Computed values

- orthorhombic B2Co2GdNi in Cmmm: r²SCAN shear modulus 119.5 GPa, elastic modulus 299 GPa
- ThSi2 in I41/amd: r²SCAN ρ_calc 7.77 g/cm^3, formation energy with respect to competing phases 14 meV per atom, E_coh 5.71 eV atom⁻¹, electronic DOS g(E_F) 0.68 per eV per atom [measured: density = 7.96 g/cm³ (α)]
- UCrB4 in P6/mmm: PBE maximum local magnetic moment 0.88 Bohr magnetons, magnetization 0.21 T, absolute value of the spin polarization at E_F 40 %, ferromagnetic stabilization energy relative to the lowest competing magnetic order 1 meV per magnetic atom
- tetragonal AgGe2SbTe4 in P4/mmm: r2SCAN+rVV10 photon-energy span of the hyperbolic band 0.00 eV, C* 2, L* colour parameter 91, red–green coordinate a* -1, CIE 1976 colour parameter b* 2, lowest plasma energy ħω_p over all polarisations 2.31 eV
- BiPtBr in P4/nmm: linear response in PBEsol λ_ep 0.62
- monoclinic SnI2 (tin(II) iodide) in C2/m: optB86b-vdW net magnetic moment μ 0.00 μB/atom
- LiAgSb in F-43m: r²SCAN median-to-maximum ratio of the plasma frequencies along the three principal axes 1
- tetragonal In2LiMg3 in P4/mmm: r²SCAN smallest principal value of the phonon-limited resistivity tensor at room temperature 6.74 μΩ-cm, ρ_max/ρ_min over crystal directions 1.79, r2SCAN electron-phonon resistivity at 77 K in the Ziman approximation 1.40 μΩ-cm, phonon-limited (1/ρ)(dρ/dT) at room temperature from r2SCAN 0.36 % per K, r2SCAN Drude scattering time τ at room temperature 11.7 fs, ħω_p (r²SCAN) 7.29 eV
- rhombohedral AuLuO2 in R-3m: r²SCAN conduction-band effective mass 0.64 m_e
- tetragonal GeRuY in P4/nmm: r²SCAN mean atomic volume 19.8 Å³ per atom
- tetragonal InPdSb in I4/mmm: r2SCAN, for the best-conducting or the mean polarisation energy of the lowest-lying plasmon mode for the most conducting or the mean polarization 12.65 eV
- orthorhombic GeO4W in Pmmn: r2SCAN+D4 net magnetic moment μ 0.00 μB/atom